Within LAK ΔSCF on r2SCAN geometries, the nearest metal to an H on metal at an O vacancy holding two H (charge 0) in low-density amorphous structure of InGaZnO₄ at 5.53 grams per cubic centimetre (remark: not checked against measurements; a learned potential made the glass; some sites include a lasting rearrangement of the glass) is found to have a core-level Ga 2p binding-energy shift (relative to its element's mean in the defect-free film, mean over 6 sites where that is Ga) of -0.05 eV, a core-level Ga 2p binding-energy shift (relative to its element's mean in the defect-free film, lowest of 6 sites where that is Ga) of -0.44 eV, a core-level Ga 2p binding-energy shift (relative to its element's mean in the defect-free film, highest of 6 sites where that is Ga) of 0.45 eV, a scatter (1σ) of the core-level Ga 2p binding-energy shift (over 6 sites where that is Ga) of 0.29 eV, a core-level Zn 2p binding-energy shift (relative to its element's mean in the defect-free film, mean over 4 sites where that is Zn) of 0.10 eV and a core-level Zn 2p binding-energy shift (relative to its element's mean in the defect-free film, lowest of 4 sites where that is Zn) of -0.15 eV.
Within HSE06 ΔSCF on r2SCAN geometries, a Ga atom (with a share of the trapped electrons; neighbours O at 1.87, 1.90 and 1.93 Å; nearest metal Ga at 2.46 Å; 1.66 Å from the defect) at an O vacancy (charge 0; the missing O was bonded to 3 Ga; nearest metals Ga at 1.7 Å, Ga at 1.9 Å, Ga at 3.1 Å, Ga at 3.2 Å and Ga at 3.7 Å) in Ga₂O₃ in the amorphous state (remark: not checked against measurements; a learned potential made the glass; includes a lasting rearrangement of the glass) is found to have a core-level Ga 2p binding-energy shift (relative to its element's mean in the defect-free film) of -0.54 eV.